DFT results

Ni3MnGe2 (P63/mmc) was studied in r²SCAN, harmonic, where its lowest optical phonon at Γ (negative if imaginary) by r2SCAN equals 64 cm⁻¹, its highest phonon at Γ without the LO shift by r2SCAN equals 275 cm⁻¹, its lowest phonon among the waves that double the cell (negative if imaginary) by r2SCAN equals 36 cm⁻¹, its most imaginary phonon (negative, or 0 if there is none) by r2SCAN equals 0 cm⁻¹, its top of the phonon spectrum by r2SCAN equals 292 cm⁻¹ and its mean phonon frequency by r2SCAN equals 172 cm⁻¹.
Al6NbZr (P4/mmm) was studied in r²SCAN, harmonic, where its lowest optical phonon at Γ (negative if imaginary) by r2SCAN equals 147 cm⁻¹, its highest phonon at Γ without the LO shift by r2SCAN equals 368 cm⁻¹, its lowest phonon among the waves that double the cell (negative if imaginary) by r2SCAN equals 89 cm⁻¹, its most imaginary phonon (negative, or 0 if there is none) by r2SCAN equals 0 cm⁻¹, its top of the phonon spectrum by r2SCAN equals 377 cm⁻¹ and its mean phonon frequency by r2SCAN equals 250 cm⁻¹.